Calculated properties

TlGaSSe (P3m1), sheet, 2 layers by PBE+D3(BJ) (remark: doubtful) -> electron affinity 4.60 eV
(11-20)-oriented ordered Mg0.75Zn0.25O surface (#166), film thickness 7.5 Å by DFT-PBEsol -> electron affinity 3.33 eV
(110)-oriented GaSb surface, film thickness 13.0 Å by PBE+D3(BJ) -> electron affinity 4.03 eV; vs measured: electron affinity = 4.06 eV (single crystal, (110) face, photoelectric threshold minus gap)
(11-20)-oriented CuPt-ordered Ga0.5Al0.5As surface, film thickness 10.1 Å by PBE+D3 -> electron affinity 4.36 eV
(010)-oriented Sc2Sb2SeTe5 surface (#8), film thickness 8.0 Å by DFT-PBE -> electron affinity 4.44 eV
(001)-oriented AlN surface (#225), film thickness 6.1 Å by HSE06@PBE -> electron affinity 1.35 eV; vs measured: AlN (phase not stated): electron affinity = 1.9 eV (clean surface, approximate)
Hg6Si2O7, sheet by HSE06@PBE -> electron affinity 3.19 eV
Ge4H, 2D form, Cl-terminated in place of the outermost H by WC -> electron affinity 5.31 eV
ferroelectric LiTaO3 (R3c), (11-20) surface, 5.1 Å film by DFT-PBE -> electron affinity 2.36 eV
(11-20)-oriented Li2NbBiO6 surface (#148), film thickness 10.5 Å by DFT-PBE -> electron affinity 6.28 eV
WSSe (P-3m1), sheet, 1 layer by DFT (LDA) (remark: doubtful) -> electron affinity 3.87 eV
(110)-oriented zinc-blende Si0.5Ge0.5 surface, H-passivated thin film, t = 3.9 Å by DFT-PBEsol -> electron affinity 2.89 eV
(110)-oriented AlSb surface, film thickness 10.9 Å by DFT-PBE -> electron affinity 4.34 eV; vs measured: electron affinity = 3.65 eV (single crystal, (110) face, photoelectric threshold minus gap)
zinc-blende HfC (F-43m), (110) surface, 3.6 Å film by hybrid DFT (HSE06) -> electron affinity 2.89 eV
(010)-oriented Mg2ZnO3 surface (#71), film thickness 4.3 Å by hybrid DFT (HSE06) -> electron affinity 2.21 eV
ordered Bi2Se2.5Te0.5 (#12), 2D form, 1L nanosheet by DFT (LDA) -> electron affinity 5.26 eV
(11-20)-oriented B4N3P surface (#156), film thickness 5.4 Å by DFT-PBEsol -> electron affinity 4.16 eV
In4AlGa3Se4Te4, sheet by WC (remark: doubtful) -> electron affinity 4.51 eV
MnBiSbTe4 (#160), 2D form, 1L nanosheet by DFT (LDA) -> electron affinity 4.20 eV
HfSSe (#156), 2D form, 5-layer by DFT-PBE (remark: doubtful) -> electron affinity 5.50 eV
(11-20)-oriented K4ZnP2 surface (#166), film thickness 5.6 Å by DFT-PBEsol -> electron affinity 1.44 eV
InP, slab cut parallel to the (110) plane, ≈8 Å thick, P → N substitution at the outermost P sites by DFT (LDA) -> electron affinity 5.01 eV
GeBi2Te4 (#166), 2D form, 2-layer by HSE03 -> electron affinity 4.24 eV
Al8Te2Se3S3 (#8), 2D form, 1L nanosheet by r²SCAN+D3(BJ) (remark: doubtful) -> electron affinity 3.75 eV